[r2SCAN] AlN, V_Al-mediated Sn_Al diffusion, path: the lowest for long-range travel within one plane, charge -2 (remark: a rival form or path lies close; not checked against measurements): lowest principal value of the saddle's elastic dipole less the ground state's orientation average (positive if it expands the crystal) = -10.3 eV, middle principal value of the saddle's elastic dipole less the ground state's orientation average (positive if it expands the crystal) = 2.1 eV, highest principal value of the saddle's elastic dipole less the ground state's orientation average (positive if it expands the crystal) = 9.4 eV
[HSE06 on r2SCAN geometries] In2O3 (amorphous), O atom (bonded to 4 In; 2.53 Å from the defect) at interstitial H (charge -1; as a hydroxyl; nearest metals In at 2.6 Å, In at 2.7 Å, In at 2.7 Å, In at 3.2 Å and In at 3.2 Å) (remark: such values missed their lab check; a learned potential made the glass; it may ionize in a larger cell; metals trap two of the electrons, and in HSE06 such forms are almost never as stable as charge +1; includes a lasting rearrangement of the glass): quadrupole coupling C_Q of ¹⁷O = 3.08 MHz
[PBE0-D3(BJ)] gaseous TiCpI3: dipole moment = 4.17 D, HOMO energy = -7.05 eV, theoretical HOMO-LUMO gap = 3.91 eV, zero-point energy = 230.8 kJ/mol, standard entropy at 298 K = 446 J/(mol K), harmonic wavenumber of the strongest infrared band = 849 cm-1
[r2SCAN] the Σ97 (5 5 12)[1-10] symmetric tilt grain boundary in bcc W (remark: this method missed its lab check): grain boundary energy = 2.148 J/m², excess volume per area = 0.25 Å
[r2SCAN] hydrogen interstitial near the heterointerface of an amorphous HfO2 film on amorphous In3GaZn2O8, 3.0 Å deep in the amorphous In3GaZn2O8 measured from interface #1, number of bonds: 1 to O for charge +1 e, 1 to Hf and 1 to Zn for charge -1 e (remark: one site in one model; one charge is only metastable; its depth differs with its charge; the same calculation in HSE06 missed its lab check): transition level above valence band of amorphous In3GaZn2O8 (+1/-1) = 2.25 eV
[r2SCAN-D4//ωB97X-D3(BJ)] gaseous SiPhCl3, name: trichloro(phenyl)silane (remark: not checked against measurements): vertical ionization energy = 9.38 eV, adiabatic ionization energy = 9.12 eV, adiabatic electron affinity = 0.56 eV, anion vertical detachment energy = 2.58 eV
[r2SCAN+rVV10] hydrogenated amorphous silicon-carbon alloy (a-SiC:H) with 42 at.% H (model composition Si40C44H60), one HF molecule, TS at the bottleneck of a single cell, center 1.68 Å from the nearest atom of the guest-free glass, closest contact d(H···H) = 1.30 Å (remark: the glass is a bond-switching model): harmonic wavenumber of the guest with the glass held still (highest mode) = 3410 cm-1, harmonic wavenumber of the guest with the glass held still (2nd highest mode) = 560 cm-1, harmonic wavenumber of the guest with the glass held still (3rd highest mode) = 500 cm-1, harmonic wavenumber of the guest with the glass held still (4th highest mode) = 250 cm-1, harmonic wavenumber of the guest with the glass held still (5th highest mode) = 220 cm-1
[BEEF-vdW on rev-vdW-DF2 geometries] bare rutile SnO2(110), ordered monolayer of the thiol C12H26S (R-SH → RS* + H*, R = dodecyl, H* on a surface anion), packing density 4.66 molecules/nm², 2 per supercell (remark: not checked against measurements; sensitive to the slab's thickness; the slab's gap closes, so charge may pass between its sides): reaction energy per molecule (from the uncoated surface and the gas, negative if favourable) = -1.48 eV